Computed values

Within HISS, a (101) thin film of calcium chloride (CaCl₂) (thickness of about 14 Å, with substitution of the outermost Cl by Br) is found to have a valence band maximum below the vacuum level of 8.2 eV. the RaZnPF(101) surface (No. 129) (d_slab = 7.6 Å) was studied in HSE06, where its valence band maximum below the vacuum level equals 4.5 eV. A two-dimensional (2D) nanosheet of Mg₂Al₂Se₃Te₂ (No. 164) (2-layer) was studied in r²SCAN+D4, where its valence band maximum below the vacuum level equals 5.4 eV. The (010) surface of BaTeI (Immm) (6.5 Å film) was studied in HSE06, where its valence band maximum below the vacuum level equals 5.6 eV. Within BLYP, the (100) surface of RbHS (Cmcm) (12.2 Å film) is found to have a valence band maximum below the vacuum level of 4.1 eV. Within HISS, the CaAl₂Se₄(100) surface (No. 97) (d_slab = 7.4 Å) is found to have a valence band maximum below the vacuum level of 7.2 eV. Within TASK, a (0001)-oriented surface of lanthanum lutetium oxide (LaLuO₃) (No. 148) (d_slab = 10.2 Å) is found to have a valence band maximum below the vacuum level of 2.3 eV. A (100) thin film of CsHSe (film thickness ~10 Å, plane indexed on the ordered lattice) was studied in PBEsol, where its valence band maximum below the vacuum level equals 4.1 eV. Within PBEsol, the Y₂SSe₂(010) surface (No. 71) (d_slab = 8.4 Å) is found to have a valence band maximum below the vacuum level of 5.3 eV. Within HSE06, the Na₄SnSe₄(001) surface (No. 114) (d_slab = 10.9 Å) is found to have a valence band maximum below the vacuum level of 6.3 eV. Within HISS, the MgLaNO(100) surface (No. 29) (d_slab = 5.7 Å) is found to have a valence band maximum below the vacuum level of 4.1 eV. Within PBEsol, the InAlS₂(010) surface (No. 46) (d_slab = 13.5 Å) is found to have a valence band maximum below the vacuum level of 5.0 eV.